r2SCAN meta-GGA run on InNi4Zr (F-43m) finished: highest magnetic moment on any atom = 0.08 μB, spontaneous magnetization = 0.03 T, absolute DOS spin polarization at E_F = 19 %
r2SCAN meta-GGA run on LiCrNH (P4/mmm) finished: highest magnetic moment on any atom = 2.22 μB, spontaneous magnetization = 0.00 T, absolute DOS spin polarization at E_F = 0.0 %, energy advantage of parallel spin alignment over the best alternative arrangement = -121 meV per magnetic atom
r2SCAN meta-GGA run on Ru4SiP (P21/m) (remark: the magnetic order is undecided) finished: highest magnetic moment on any atom = 0.38 μB, spontaneous magnetization = 0.13 T, absolute DOS spin polarization at E_F = 29 %, energy advantage of parallel spin alignment over the best alternative arrangement = 4 meV per magnetic atom
r2SCAN meta-GGA run on NpAsTe (P21/m) finished: highest magnetic moment on any atom = 3.72 μB, spontaneous magnetization = 0.00 T, absolute DOS spin polarization at E_F = 0.0 %, energy advantage of parallel spin alignment over the best alternative arrangement = -177 meV per magnetic atom
r2SCAN meta-GGA run on Pd2Sr3As2 (C2/m) finished: highest magnetic moment on any atom = 0.03 μB, spontaneous magnetization = 0.04 T, absolute DOS spin polarization at E_F = 27 %
r2SCAN+U run on Cr2CuO7 (C2/c) (remark: the magnetic order is undecided) finished: highest magnetic moment on any atom = 0.66 μB, spontaneous magnetization = 0.00 T, energy advantage of parallel spin alignment over the best alternative arrangement = 0.0 meV per magnetic atom
r2SCAN+rVV10 run on Rh4H3 (Pm-3m) finished: highest magnetic moment on any atom = 0.73 μB, spontaneous magnetization = 0.61 T, absolute DOS spin polarization at E_F = 15 %, energy advantage of parallel spin alignment over the best alternative arrangement = 27 meV per magnetic atom
r2SCAN meta-GGA run on ScMg3 (P4/nmm) (remark: the magnetic order is undecided) finished: highest magnetic moment on any atom = 0.24 μB, spontaneous magnetization = 0.04 T, absolute DOS spin polarization at E_F = 43 %, energy advantage of parallel spin alignment over the best alternative arrangement = 0.6 meV per magnetic atom